Computed values

Q: What does r²SCAN give for the 197Au Mössbauer spectrum of Pt5AuSi in P4/mmm?
A: The quadrupole splitting (Au) is 0.41 mm/s, the field gradient Vzz (Au) is 3.88 ×10²¹ V/m² and the field gradient's asymmetry (Au) is 0.00.

Task: estimate the r²SCAN result for CaIr3B2 in P6/mmm.
Answer: quadrupole coupling size (Ir) 138 MHz, highest NQR line (Ir) 71.0 MHz, field gradient Vzz (B) 0.18 ×10²¹ V/m², quadrupole coupling size (B) 0.173 MHz and highest NQR line (B) 0.086 MHz

Q: What does HSE06 give for B_{i} in Ag2GaBO4 in I-4?
A: The transition level above valence band (+3/+2) is 1.35 eV and the transition level below conduction band (+3/+2) is 0.72 eV.

Task: estimate the r²SCAN result for Cu2PtGa in Pmmn.
Answer: field gradient Vzz (Pt) -10.1 ×10²¹ V/m² and field gradient's asymmetry (Pt) 0.42

Q: What does r2SCAN with HSE06 band edges give for Cl_{O} in AuOF in R-3 (at the chemical potentials of the host's decomposition phases) (remark: further charges may be stable)?
A: The formation energy with Fermi level at valence band top (charge +1) is 0.15 eV.

Q: What does HSE06 + spin-orbit coupling give for holes in CaNiO3 in P63mc?
A: The Seebeck coefficient at 900 K (doping 1e+18 per cm³) is 786 μV/K, the Seebeck coefficient at 900 K (doping 1e+19 per cm³) is 588 μV/K, the Seebeck coefficient at 900 K (doping 1e+20 per cm³) is 393 μV/K and the Seebeck coefficient at 900 K (doping 1e+21 per cm³) is 224 μV/K.

Task: estimate the r²SCAN result for Mg3Si9B36C in R3m (temperature: 600 K).
Answer: lattice thermal conductivity 1.8 W/(m K), isotopically pure lattice thermal conductivity 1.8 W/(m K), lattice thermal conductivity in 100 nm grains 1.7 W/(m K), lattice thermal diffusivity 0.51 mm²/s and heat capacity weighted anharmonic linewidth percent of frequency 5.2

Q: What does r2SCAN+rVV10 give for Rb2K3AuP2 in P6_3/mmc?
A: The quadrupole coupling size (Au) is 834 MHz and the highest NQR line (Au) is 417 MHz.

Q: What does r²SCAN give for Sc3AuCN in P-3m1?
A: The energy above hull is 96 meV/atom, the cohesive energy is 5.77 eV/atom, the states at Fermi level is 0.31 per eV per atom, the unenhanced Sommerfeld coefficient is 4.44 mJ/(mol K²), the density is 6.65 g/cm³ and the formation energy with spin-orbit coupling is -1.123 eV/atom.

Q: What does r2SCAN + spin-orbit coupling give for V12FeSn3 in Pmmm?
A: The orbital moments (spins along b, Fe) is 0.041 μB and the orbital moments (spins along a, Fe) is 0.036 μB.

Q: What does r2SCAN with HSE06 band edges give for V_{La} in La4Al2O9 in P2_1/c (lattice site 4e (0.17, 0.63, 0.57), growth environment where the defect forms most readily) (remark: further charges may be stable)?
A: The formation energy with Fermi level at valence band top (charge +3) is 2.26 eV.

Q: What does r²SCAN give for Sm3Os in Pnma (remark: 4f levels left out)?
A: The energy above hull is 0.0 meV/atom and the formation energy with spin-orbit coupling is -0.194 eV/atom.